Q: What does rev-vdW-DF2 give for the transition state for diffusion of F into the Si-terminated tetragonal WSi2(112) surface (the most weakly bound atom of an adsorbed layer of 4.8 F atoms/nm² (4 per cell), with the others left on the surface, between its most stable site up to 2.15 Å deep and that 2.15 to 4.3 Å deep)?
A: The max. host atom displacement (combined effect of all F in the cell) is 0.69 angstrom and the energy cost of the host-lattice distortion caused by all F atoms in the cell together is 3.01 eV.

Task: estimate the rev-vdW-DF2 result for interstitial nitrogen under the surface of ferromagnetic cobalt(0001) (2 N* per cell, areal density 4.2 nm⁻², weakest-binding one moved to its minimum-energy site in the first 2.15 Å under the surface, other N* staying adsorbed).
Answer: max. host atom displacement (combined effect of all N in the cell) 0.19 angstrom and energy cost of the host-lattice distortion caused by all N atoms in the cell together 0.71 eV

Task: estimate the rev-vdW-DF2 result for the activated complex for phosphorus diffusion into the silicon-terminated (10-12) face of NbSi2 (phosphorus coverage 1.0 nm⁻², connecting the most favorable sites on the surface and at most 2.15 Å beneath it) (remark: the saddle leads to a state with a displaced host atom).
Answer: maximum displacement of the host atoms 1.19 angstrom and host-lattice strain energy 3.39 eV

Task: estimate the rev-vdW-DF2 result for Si/W(100) (Si at 1.2 at./nm², strongest binding site).
Answer: maximum displacement of the host atoms 0.41 angstrom and host-lattice strain energy 0.38 eV

Task: estimate the rev-vdW-DF2 result for interstitial boron under the surface of ferromagnetic nickel(111) (energetically most favourable site 2.15–4.3 Å into the slab, at 2.1 B atoms per square nanometre).
Answer: maximum displacement of the host atoms 0.20 angstrom and host-lattice strain energy 0.70 eV

Q: What does rev-vdW-DF2 give for the B/Rh(100) penetration TS (1.7 B/nm², most stable subsurface site at depth ≤ 2.15 Å ↔ most stable site at depth 2.15–4.3 Å)?
A: The maximum displacement of the host atoms is 1.17 angstrom and the host-lattice strain energy is 2.61 eV.

Q: What does rev-vdW-DF2 give for the transition state for diffusion of S into the Si-terminated PtSi(011) surface (axes b < a < c, 1.3 S atoms/nm², between its most stable site up to 2.37 Å deep and that 2.37 to 4.73 Å deep) (remark: the saddle leads to a state with a displaced host atom)?
A: The maximum displacement of the host atoms is 1.70 angstrom and the host-lattice strain energy is 4.83 eV.

Task: estimate the rev-vdW-DF2 result for subsurface F_i in ZrSi2(021) (Si termination) (axes c < a < b, the most weakly bound atom of an adsorbed layer of 4.9 F atoms/nm² (3 per cell), with the others left on the surface, most stable site up to 2.58 Å deep) (remark: metastable, as a structure with another adatom moved lies lower).
Answer: max. host atom displacement (combined effect of all F in the cell) 0.65 angstrom and energy cost of the host-lattice distortion caused by all F atoms in the cell together 1.91 eV

Q: What does rev-vdW-DF2 give for a subsurface F interstitial in TiSi(210) (Si/Ti termination) (axes b < c < a, 1.0 F atoms/nm², most stable site up to 2.15 Å deep) (remark: a host atom moved far off its site)?
A: The maximum displacement of the host atoms is 1.26 angstrom and the host-lattice strain energy is 1.52 eV.

Q: What does rev-vdW-DF2 give for subsurface S_i in Mo3Si(110) (Si termination) (most stable subsurface site within 2.15 Å of the surface, 1.5 S per nm²) (remark: a host atom moved far off its site; metastable, as a structure with a displaced host atom lies lower)?
A: The maximum displacement of the host atoms is 1.46 angstrom and the host-lattice strain energy is 3.93 eV.

Q: What does rev-vdW-DF2 give for subsurface S (interstitial) at stepped Mo(321) (energetically most favourable site 2.15–4.3 Å into the slab, at 1.8 S atoms per square nanometre) (remark: metastable, as a structure with a displaced host atom lies over 1 eV lower)?
A: The maximum displacement of the host atoms is 0.87 angstrom and the host-lattice strain energy is 3.72 eV.

Q: What does rev-vdW-DF2 give for the transition state for diffusion of H into the Pt(111) surface (the most weakly bound atom of an adsorbed layer of 10.6 H atoms/nm² (5 per cell), with the others left on the surface, between its most stable site on the surface and that up to 2.15 Å deep)?
A: The max. host atom displacement (combined effect of all H in the cell) is 0.45 angstrom and the energy cost of the host-lattice distortion caused by all H atoms in the cell together is 0.56 eV.

Task: estimate the rev-vdW-DF2 result for the TS geometry for migration of atomic hydrogen into the Ti5Si3(0001) surface terminated by both Si and Ti (2.1 H/nm², most stable subsurface site at depth ≤ 2.15 Å ↔ most stable site at depth 2.15–4.3 Å).
Answer: maximum displacement of the host atoms 0.08 angstrom and host-lattice strain energy 0.06 eV

Q: What does rev-vdW-DF2 give for atomic P on the Si-terminated C49-TiSi2(021) surface (axes a < c < b, 1.2 P atoms/nm², most stable site) (remark: the real surface would probably be partly covered by its own adatoms)?
A: The maximum displacement of the host atoms is 0.17 angstrom and the host-lattice strain energy is 0.15 eV.

Task: estimate the rev-vdW-DF2 result for F_ad on NiSi2(111) (Si termination) (5.9 F/nm² adlayer (3 per cell), weakest-bound atom in its most stable position, in the presence of the other adatoms).
Answer: max. host atom displacement (combined effect of all F in the cell) 0.14 angstrom and energy cost of the host-lattice distortion caused by all F atoms in the cell together 0.25 eV